BaCaZn2Si2 in P-3m1 by PBEsol → formation energy -0.4 eV atom⁻¹
ScZrRh6 in P4/mmm by vdW-DF3-opt1 → DOS near EF (about ±0.2 eV) 0.936 states/eV per atom
ordered Cd0.75Hg0.25SbAs in R3m, No. 160, (0001) plane strained biaxially by +4.5%, remaining dimensions unchanged by AM05 (remark: doubtful) → strain energy per atom 25.49 meV per atom
T′-CuLa2O4, +1% biaxial strain parallel to (001) by PBEsol → electron-phonon resistivity at 300 K 35 micro-ohm cm
Ta2TiSi2 in P4/mbm, No. 127 by LDA → DOS near EF (about ±0.2 eV) 0.281 states/eV per atom
Bi2O2Se in I4/mmm, No. 139, -1.5% biaxial strain parallel to (110) by PET-MAD-S 1.6 (machine-learned potential) → strain energy per atom 4.224 meV per atom, direction-averaged in-plane stress σip (positive for tension) -2.530 GPa
CuZnPt2Ba4Sb4 in Imm2, No. 44, -1% strain applied along the [001] axis by r2SCAN → DOS near EF (about ±0.4 eV) 0.215 states/eV per atom, strain energy per atom 0.815 meV per atom, uniaxial stress (+ tensile, − compressive) -0.931 GPa
Ni3Hf in Pm-3m, No. 221 by optB88-vdW → ⟨vF⟩ 1.265 10⁵ m/s, Voigt–Reuss–Hill shear modulus 73.88 GPa, Young's modulus (Voigt–Reuss–Hill average) 195.3 GPa, C11 263.3 GPa, C12 142.7 GPa, C44 84.66 GPa
Ru2YLaSi2 in P4mm, No. 99 by PBEsol → electron-phonon resistivity at 300 K 64 micro-ohm cm
CoLuPO in P4/nmm, No. 129, +1.5% biaxial strain parallel to (001) by HSE06 → cell volume per atom 14 Å^3/atom
YMg2Si2 in P4/mmm, No. 123 by mBEEF → theoretical energy gap 0.0 eV
AuAg3 in I4/mmm, -3% biaxial strain in the (001) plane by PBEsol → lowest zone-center optical phonon frequency (negative if imaginary) 94.16 cm^-1
MgY3N in Pm-3m by HSE06 → longitudinal wave velocity of the polycrystalline aggregate 5.691 km/s, polycrystalline transverse sound velocity 3.337 km/s, ΘD (elastic) 385.9 K
AlAgPdHf in F-43m, No. 216, 5 GPa by LDA → lowest zone-center optical phonon frequency (negative if imaginary) 111.0 cm^-1
Zr4C3N in Cmmm, No. 65 by r2SCAN → cell volume per atom 13 Å^3/atom
Pt3KCsSe4 in Fmm2, No. 42 by r²SCAN0 → cell volume per atom 29 Å^3/atom
ZrGeO4 in Cmmm by rigid-ion Morse (force field) → incompressibility 275 GPa [experimental value: ZrGeO4 (I41/a): bulk modulus 238 GPa]
zircon-type HfSiO4, +1.5% biaxial strain parallel to (001) by PET-OMat-S+D3(BJ) (machine-learned potential) → strain energy per atom 5.856 meV per atom, direction-averaged in-plane stress σip (positive for tension) 5.592 GPa
CuAuCs4As2 in C2/m, No. 12 by PET-MAD-S 1.6 (machine-learned potential) → cell volume per atom 36 Å^3/atom
L11 AgPt in R-3m, No. 166 by HSE06 → theoretical energy gap 0.0 eV
ordered AlP0.5As0.25Sb0.25 in Pmm2, No. 25 by PBEsol+D3(BJ)-ATM+SOC → highest Γ-point phonon frequency of the simulation cell 414.2 cm^-1
GaRhSr in P4/nmm, No. 129, -1.5% biaxial strain parallel to (001) by MACE-MPA-0 (machine-learned potential) → cell volume per atom 24 Å^3/atom
Zn2Cd3MgSe6 in P3m1, No. 156, +1.6% biaxial strain parallel to (11-20) by TM → theoretical lowest direct band-gap energy E_dir 0.914 eV
InVZr2 in P4/mmm, No. 123 by PET-OMat-S (machine-learned potential) → Voigt–Reuss–Hill shear modulus 34.46 GPa, Young's modulus (Voigt–Reuss–Hill average) 91.93 GPa, C11 120.8 GPa, C12 86.40 GPa, C13 76.33 GPa, C33 113.6 GPa